Computed values

When the reaction Al(N(CH3)2)2(EtCp)* → Al(N(CH3)2)(EtCp)* + N(CH3)2* on Al/Co-terminated CoAl(110) is calculated with RPBE//rev-vdW-DF2 (remark: an adsorbate's ring lies on the surface, and has nearly left its metal), the barrier height from the adsorbed reactant to the transition state is 1.22 eV.